Computed values

We ran r²SCAN+rVV10 on the band of the bend of SiH bonded to three Si (2 modes per cell) at the reacting site before the step O-H* + HfCl4 → O-HfCl3* + HCl on Si(100)-(2×1), with one OH and one H on each dimer, and every OH on the same side of the row (1.2 nm² cell) and found that its harmonic vibrational frequency (intensity-weighted average) is 616 cm⁻¹ and its harmonic frequency of the deuterated isotopologue (D replacing H) is 457 cm⁻¹.